{"compound": "orthorhombic hafnia", "space_group": "Pca2_1", "system": "F_O–Al_Hf, charge -1, spin 1/2, on the O site with 3 Hf at a mean 2.10 Å, about C1 symmetry, nucleus: Hf with 7 O at 2.04 to 2.27 Å, 5.94 Å from the atom with the most spin", "method": "DD-PBE0 on HSE06 geometries", "remark": "hardly checked against measurements for such a metal; this charge is never the stable one; the electron may be partly the host's own; the orbital term is left out, and may be large; the isotropic part lacks core polarization", "isotropic hyperfine coupling constant of ¹⁷⁷Hf [MHz]": 14.1, "¹⁷⁷Hf anisotropic hyperfine parameter b (A∥ = a + 2b) [MHz]": 0.39}